Q: What does LDA give for Cd2CaP2 in P-3m1 (biaxially strained by +2.4% in the (0001) plane)?
A: The E_strain is 11.00 meV atom⁻¹ and the mean in-plane stress σ∥ (positive = tensile) is 3.496 GPa.

Q: What does optB88-vdW give for Be in P63/mmc (uniaxially strained by -2.4% along [0001]) (remark: doubtful)?
A: The E_strain is 5.238 meV atom⁻¹.